Simulation summary

Q: What does DFT-r2SCAN give for ZnMgO2 [Cmmm] (-0.5% biaxial strain in the (001) plane)?
A: The maximum distance from O to its first-shell neighbors is 2.008 angstrom and the lattice strain perpendicular to the (001) planes is 0.504 %.

Task: estimate the DFT-PBEsol result for Zn5MgO6 [P-3m1] (+0.5% uniaxial strain along [0001]).
Answer: energy difference ΔE with respect to the unstrained lattice 0.180 meV/atom and longitudinal stress in uniaxial tension (+) or compression (−) 1.207 GPa

Task: estimate the SCAN result for Ir3CoSb4Te4 [R3] (remark: doubtful: it includes the strain energy of another functional's geometry).
Answer: energy of mixing ΔE_mix (reference states: IrSbTe and CoSbTe, both in space group P213) 5.709 meV/atom

Task: estimate the BEEF-vdW result for Al4RhMo3 [Cmmm].
Answer: enthalpy of formation -0.32 eV/atom

Q: What does r²SCAN+D3(BJ)-ATM give for RhSrKF6 [P312]?
A: The lowest zone-center optical phonon frequency (negative if imaginary) is -63.73 cm-1, the mean clamped-ion dielectric constant is 2.289, the orientationally averaged refractive index in the long-wavelength limit is 1.513 and the optical anisotropy Δn (ne − no) is -0.018.

Q: What does M06-SX give for cubic CaRbBr3?
A: The calculated minimum direct band gap is 5.689 eV.

Q: What does GW (G0W0@r²SCAN) give for Ba2CdO3 [Immm]?
A: The calculated minimum direct band gap is 3.084 eV.

Q: What does DFT-HSE06 give for PbLi2GeS4 [I-42m]?
A: The enthalpy of formation is -0.90 eV/atom.